## bilayer of α-In2Se3-type Ga2Te3 (fourfold side down) on α-In2Se3-type Ga2Te3 (fourfold side up) in AcBbA AcCbA stacking, sites lettered from the bottom, anions in capitals
rev-vdW-DF2 results
remark: not checked against measurements; rough, as the gap is nearly or fully closed; a layer's own planes slip at some shifts, so it may keep its form only by symmetry; sensitive to the choice of valence shells
energy relative to AcBbA BaAcB stacking: 89.77 meV per unit cell
interlayer distance between facing atomic planes: 4.218 Å